formula & symmetry & theory & result \\
\hline
B2Nb & I41/amd & r2SCAN meta-GGA & unscreened plasma energy of free electrons 8.23 eV; least unscreened plasma energy over polarisations 7.89 eV; lowest plasmon 23.88 eV; plasmonic quality −ε1/ε2 at 633 nm 1.6; sunlight absorbed by an opaque piece 23 %; daylight through a 10 nm film 29 % \\
CaPtP2 & P2/m & r2SCAN meta-GGA & unscreened plasma energy of free electrons 2.17 eV; least unscreened plasma energy over polarisations 1.38 eV; lowest plasmon 16.64 eV; sunlight absorbed by an opaque piece 62 %; daylight through a 10 nm film 32 %; width of hyperbolic range 0.00 eV \\
Au2GaMgSr & I-4m2 & r2SCAN meta-GGA & unscreened plasma energy of free electrons 5.38 eV; least unscreened plasma energy over polarisations 4.53 eV; lowest plasmon 10.03 eV; plasmonic quality −ε1/ε2 at 633 nm 1.5; sunlight absorbed by an opaque piece 28 %; daylight through a 10 nm film 40 % \\
Mn2Nb & Fd-3m & r2SCAN meta-GGA & unscreened plasma energy of free electrons 1.78 eV; lowest plasmon 9.22 eV; plasmonic quality −ε1/ε2 at 633 nm 0.03; sunlight absorbed by an opaque piece 39 %; daylight through a 10 nm film 18 %; mean interband ε2 from 800 to 2500 nm 50 \\